ωB97M-V//ωB97X-D3(BJ) gives the gas-phase dissociation GaMe2(OSiH3)⁺ → GaMe(OSiH3) + CH3⁺ (remark: not checked against measurements) a dissociation energy at 0 K of 3.77 eV. ωB97M-V//ωB97X-D3(BJ) predicts that the gas-phase dissociation BMe2Br⁻ → BMeBr + CH3⁻ (remark: not checked against measurements; the ion is at best metastable) has a dissociation energy at 0 K of 4.20 eV. ωB97M-V//ωB97X-D3(BJ) gives the gas-phase dissociation BBr3(py)⁺ → BBr2(py) + Br⁺ (py: pyridine) (remark: not checked against measurements) a dissociation energy at 0 K of 5.96 eV. ωB97M-V//ωB97X-D3(BJ) predicts that the gas-phase dissociation IrCp(py)⁺ (rearranged) → IrCp + pyridine⁺ (py: pyridine) (remark: not checked against measurements) has a dissociation energy at 0 K of 5.95 eV.